Computed values

Formula  Space group  Functional  Remark  Result
orthorhombic titanium tantalum nickel silicide TiTaNi2Si2  Amm2, #38  MACE-MPA-0 (machine-learned potential)  doubtful: it relaxed to a cell whose proportions differ from the given one's by over 8%; without LO-TO splitting  highest zone-center phonon 346 cm-1
Li2CdPbBr6  R3  PBEsol  -  elastic constant C13 17.72 GPa; elastic constant C33 37.00 GPa; elastic constant C44 10.74 GPa; Poisson's ratio (Hill average) 0.327; longitudinal speed of sound in a polycrystal 2.762 km/s; transverse speed of sound in a polycrystal 1.400 km/s